According to rev-vdW-DF2, SiHMe3 adsorbed on Ru(0001), with a quarter layer of O in hcp hollows (2×2) (coverage 0.99 per nm², reacted: split into SiC3H9 (on O) and H (on Ru), 1 Si-H bond opened) (remark: not checked against measurements; other products may be lower) has a reactive adsorption energy from the gas (negative if exothermic) of -1.80 eV.
According to r2SCAN on r2SCAN+rVV10 geometries, paired Mg_Al and O_N substituents at the 180° DW on (10-10) in wz-AlN (zigzag-type IDB*, q = 0, defect coordinates (0.333, 0.667, 0) and (0.333, 0.667, -0.5) referred to the non-polar parent structure, defect coverage of one per 93 Å² of wall, planar wall displacement) (remark: not checked against measurements) has an E_a for the wall step through the defect, easier direction of 3.062 eV, an E_b (wall step through the defect, harder direction) of 3.227 eV, an overall energy barrier for the domain wall to pass the defect, easier direction of 3.289 eV, an overall DW propagation barrier across the defect site (harder direction) of 3.718 eV and a DW migration barrier, defect-free, same wall area of 3.110 eV.
According to DD-r2SCAN, C_O in β-gallium(III) oxide (space group C2/m) (O site in a shell of 4 Ga, mean radius 2.01 Å, charge states -1 and -2 with net moments of 1 μB and 0 μB respectively, the -1 state being metastable) (remark: such values missed their lab check) has a photon energy of vertical emission on electron capture at charge -1, if radiative of 0.18 eV and a vertical absorption energy for exciting an electron from the defect at charge -2 to the conduction band of 2.55 eV.
At the r2SCAN+rVV10 level, AlMe2Cl adsorbed on amorphous SiO2 with 4.1 OH per nm² (adsorbed without dissociation, 0.69/nm²) (remark: this method missed its lab check; one small patch, and a learned potential made the glass; counts from the monomer, though the vapour can be largely dimers; the surface is metastable, as it has a lower form) shows a binding energy to the surface (negative if bound) of -1.57 eV.
At the r2SCAN+rVV10 with PBEsol's Born charges and ε∞ level, a (101) superlattice of rutile TiO2 and SiO2 (1 and 1 cation planes in turn, stress-free, space group P21, the ideal rutile cell's axes, single domain at 0 K and fixed strain) (remark: this method missed its lab check; the cell is polar, so this may be a frozen ferroelectric's response; undoped rutile TiO2 comes out much too soft) shows a lowest principal static dielectric constant of 31.7, a middle eigenvalue of ε_static of 91.0 and a largest principal zero-frequency dielectric constant of 106.
According to HSE06, Si on Se's site in monoclinic As2Se3 (space group P21/c) (on the 4e site with 2 As neighbours at a mean 2.43 Å) (remark: a charge may not be stable) has an E(2+/+) - E_VBM of 0.82 eV, an E_CBM - E(2+/+) of 1.23 eV, an E(+/0) - E_VBM of 0.83 eV, an E_CBM - E(+/0) of 1.23 eV, an E(0/-) - E_VBM of 1.23 eV and an E_CBM - E(0/-) of 0.83 eV.
At the rev-vdW-DF2//PBE0-D3(BJ) level, the gas-phase reaction cyclo[C(CH2CH3)(SiI3)CHCHCHCH] → cyclo[C(CHCH3)CHCHCHCH] + SiHI3 (remark: the same calculation in ωB97M-V missed its lab check on main-group barriers) shows an enthalpy barrier at 298 K for one step of 253.1 kJ mol⁻¹.
At the r2SCAN+rVV10 level, an O atom (in CO2; bonded to C, and to Si of the surface) of reacted CO2 (turned into C2H3O2 (with CH3 from the slab, on Si)) on Si(111) with a full monolayer of CH3 in on-top sites (0.87 nm⁻² coverage) (remark: other products may be lower) shows a bond distance R(O–C) of 1.33 Å, an adsorbate–substrate bond distance d(O–Si) of 1.73 Å and a Δz above the uppermost heavy atom of the adsorbate-free surface of -0.3 Å.